{"compound": "Li2WS4", "space_group": "P-42m", "method": "full matrix elements in PBEsol, on HSE06's bands", "electron mobility calculated with full electron–phonon matrix elements [cm² V⁻¹ s⁻¹]": 35}
{"compound": "Cu4Te5Se", "space_group": "Pmmn", "method": "phonons alone in r²SCAN, at 300 K", "electron λ_mfp (300 K, r2SCAN) [nm]": 2.8}